Calculated properties

[DFT (r2SCAN)] the Σ59 (553)[1-10] symmetric tilt grain boundary in fcc Cu, pulled along its normal at 0 K with the lateral lattice held, 50-site bicrystal 2.5 Å across at its narrowest with boundaries 12 Å apart, 450 eV cutoff (remark: not checked against measurements): last normal stress before it first gives way = 9.7 GPa